With r2SCAN meta-GGA, we obtain for PbGe₅ (space group P2₁/m, #11) a Ge–neighbour distance averaged over the 4 closest atoms of 2.531 Å.
With r2SCAN meta-GGA, we obtain for Sn₂Ni₂La₂SiGe (space group Amm2, #38) (1/1 SL) a Ge–neighbour distance averaged over the 4 closest atoms of 2.406 Å.